DFT (LDA) gives HgTeCl in P-1 a hole conductivity effective mass (directional harmonic mean) of 0.289 mₑ.
DFT-r2SCAN predicts that IrTa4 in I4/m, No. 87 has a DOS within ~0.4 eV of E_F of 0.614 states/eV per atom.
DFT-r2SCAN predicts that the (10-10) surface of ScOsGe in P-62m (18.0 Å film) has a DOS within ~0.2 eV of E_F of 0.345 states/eV per atom.
optPBE-vdW gives Al substituting for Sn in half-Heusler TaCoSn in F-43m (1 in 8) (remark: doubtful) a net spin magnetisation per cell of 0.280 μ_B and a max. atomic spin moment m_s of 0.029 μ_B.